First-principles data

Mn1 O6 Se1 Sr1 (P312) (same cell size and shape as SrMnSO6) was studied in HSE06, where its magnetization M equals 0.3 μB/atom.

Within MS-PBEl, ZrCo7 (P-6m2) (on the lattice of TiCo7) is found to have a magnetization M of 1.1 μB/atom.

Within PBEsol, As1 Np1 S1 (P4/nmm) ((001) biaxial strain, ε = +1%) is found to have a magnetization M of 1.2 μB/atom.

Na2AuCoO4 (Pm) (+2% biaxial strain in the (100) plane) was studied in r²SCAN, where its magnetization M equals 0.0 μB/atom.

Y2ScNi9 intermetallic (R-3m) (at p = 4.5 GPa) was studied in BEEF-vdW, where its magnetization M equals 0.0 μB/atom.

Hf4Mn intermetallic (Ibam) was studied in r²SCAN, where its magnetization M equals 0.3 μB/atom.

the beryllium manganese oxide BeMnO2 (I-42d) (same cell size and shape as BeCdO2) was studied in TM, where its magnetization M equals 1.2 μB/atom.

UAu2 intermetallic (Cmmm) was studied in LDA, where its magnetization M equals 0.0 μB/atom.

Within r²SCAN, EuAu (Cmcm) is found to have a magnetization M of 3.6 μB/atom.

Mn3FeAl4 intermetallic (P4/mmm) (-4.5% [001] uniaxial strain, lateral dimensions fixed) was studied in PBEsol, where its magnetization M equals 0.8 μB/atom.

Within HSE12s, Nb2CoAl4 intermetallic (Cm) is found to have a magnetization M of 0.3 μB/atom.

Within WC, the cesium sodium manganese hydride Cs2NaMnH6 (P-3m1) (FM configuration) is found to have a magnetization M of 0.2 μB/atom.

Within HSE06, MnV2B4 (Immm) is found to have a magnetization M of 0.4 μB/atom.

Within PBEsol, Ni3Co4Al (P4/mmm) is found to have a magnetization M of 0.9 μB/atom.

Fe5Co6Ga intermetallic (Cmmm) (shear strain of +1.5% between the [001] and [010] directions) was studied in HSEsol, where its magnetization M equals 2.1 μB/atom.

CoPd2Ni5 (Cmmm) was studied in PBEsol, where its magnetization M equals 0.7 μB/atom.